| crystal | space group | theory | result |
|---|---|---|---|
| SrAuScTe3 | #63 | r2SCAN+rVV10 shifted to the HSE06 gap | long-wavelength limit of the optical refractive index n∞ 3.21; high-frequency relative permittivity 10.3; refractive index at 589 nm 4.02; long-wavelength birefringence 0.218; optical anisotropy Δn (589 nm) 0.803; lowest photon energy with direct absorption coefficient α_dir ≥ 1 μm⁻¹ 1.15 eV |
| Tl3Sr2PaS6 | #12 | r2SCAN+rVV10 shifted to the HSE06 gap | long-wavelength limit of the optical refractive index n∞ 2.45; high-frequency relative permittivity 6.02; refractive index at 589 nm 2.62; long-wavelength birefringence 0.104; optical anisotropy Δn (589 nm) 0.135; lowest photon energy with direct absorption coefficient α_dir ≥ 1 μm⁻¹ 3.18 eV |
| Fr2CoF5 | #47 | r2SCAN+U shifted to the HSE06 gap | long-wavelength limit of the optical refractive index n∞ 1.53; high-frequency relative permittivity 2.34; refractive index at 589 nm 1.55; long-wavelength birefringence 0.012; optical anisotropy Δn (589 nm) 0.014; Abbe number Vd 41 |
| C10H12MnN6O2Se2 | #14 | r2SCAN+rVV10 shifted to the HSE06 gap | long-wavelength limit of the optical refractive index n∞ 1.72; high-frequency relative permittivity 2.96; refractive index at 589 nm 1.75; long-wavelength birefringence 0.074; optical anisotropy Δn (589 nm) 0.090; Abbe number Vd 28 |
| K2LiCuF6 | #225 | r2SCAN shifted to the HSE06 gap | long-wavelength limit of the optical refractive index n∞ 1.56; high-frequency relative permittivity 2.44; refractive index at 589 nm 1.59; Abbe number Vd 25; lowest photon energy with direct absorption coefficient α_dir ≥ 1 μm⁻¹ 4.12 eV; calculated blueshift of the absorption onset from the bandgap 0.16 eV |
| Bi2O3(SeO4) | #1 | r2SCAN shifted to the HSE06 gap | long-wavelength limit of the optical refractive index n∞ 2.33; high-frequency relative permittivity 5.45; refractive index at 589 nm 2.76; long-wavelength birefringence 0.273; optical anisotropy Δn (589 nm) 0.659; lowest photon energy with direct absorption coefficient α_dir ≥ 1 μm⁻¹ 1.84 eV |
| C12H12N2O5 | #2 | r2SCAN+rVV10 shifted to the HSE06 gap | long-wavelength limit of the optical refractive index n∞ 1.78; high-frequency relative permittivity 3.19; refractive index at 589 nm 1.85; long-wavelength birefringence 0.458; optical anisotropy Δn (589 nm) 0.570; Abbe number Vd 13 |
| Mg4W2O9 | #15 | r2SCAN+U shifted to the HSE06 gap | long-wavelength limit of the optical refractive index n∞ 2.05; high-frequency relative permittivity 4.22; refractive index at 589 nm 2.14; long-wavelength birefringence 0.044; optical anisotropy Δn (589 nm) 0.133; lowest photon energy with direct absorption coefficient α_dir ≥ 1 μm⁻¹ 1.91 eV |
| YBiTe3 | #11 | r2SCAN+rVV10 shifted to the HSE06 gap | long-wavelength limit of the optical refractive index n∞ 3.44; high-frequency relative permittivity 11.8; refractive index at 589 nm 4.70; long-wavelength birefringence 0.239; optical anisotropy Δn (589 nm) 0.595; lowest photon energy with direct absorption coefficient α_dir ≥ 1 μm⁻¹ 1.76 eV |
| BaSbO2Cl | #63 | r2SCAN shifted to the HSE06 gap | long-wavelength limit of the optical refractive index n∞ 1.95; high-frequency relative permittivity 3.80; refractive index at 589 nm 2.00; long-wavelength birefringence 0.109; optical anisotropy Δn (589 nm) 0.117; Abbe number Vd 29 |
| 15R-BaMnO3 | R-3m | r2SCAN+U shifted to the HSE06 gap | long-wavelength limit of the optical refractive index n∞ 2.23; high-frequency relative permittivity 4.96; refractive index at 589 nm 2.33; long-wavelength birefringence 0.178; optical anisotropy Δn (589 nm) 0.212; Abbe number Vd 16 |
| C2H7N4NaO2 | #62 | r2SCAN+rVV10 shifted to the HSE06 gap | long-wavelength limit of the optical refractive index n∞ 1.62; high-frequency relative permittivity 2.61; refractive index at 589 nm 1.63; long-wavelength birefringence 0.193; optical anisotropy Δn (589 nm) 0.207; Abbe number Vd 48 |
| Tl2Pb2Se3 | #12 | r2SCAN shifted to the HSE06 gap + SOC | long-wavelength limit of the optical refractive index n∞ 3.97; high-frequency relative permittivity 15.8; refractive index at 589 nm 4.72; long-wavelength birefringence 0.381; optical anisotropy Δn (589 nm) 0.286; lowest photon energy with direct absorption coefficient α_dir ≥ 1 μm⁻¹ 1.05 eV |
| Tl2SrTe2 | #166 | r2SCAN shifted to the HSE06 gap + SOC | long-wavelength limit of the optical refractive index n∞ 3.09; high-frequency relative permittivity 9.58; refractive index at 589 nm 3.81; long-wavelength birefringence 0.156; optical anisotropy Δn (589 nm) 0.251; lowest photon energy with direct absorption coefficient α_dir ≥ 1 μm⁻¹ 1.54 eV |
| C5H5AgClN3O3 | #18 | r2SCAN+rVV10 shifted to the HSE06 gap | long-wavelength limit of the optical refractive index n∞ 1.79; high-frequency relative permittivity 3.20; refractive index at 589 nm 1.84; long-wavelength birefringence 0.136; optical anisotropy Δn (589 nm) 0.159; Abbe number Vd 21 |
| Na2MnFeF7 | Imma | r2SCAN+U shifted to the HSE06 gap | long-wavelength limit of the optical refractive index n∞ 1.53; high-frequency relative permittivity 2.34; refractive index at 589 nm 1.67; long-wavelength birefringence 0.062; optical anisotropy Δn (589 nm) 0.133; lowest photon energy with direct absorption coefficient α_dir ≥ 1 μm⁻¹ 2.09 eV |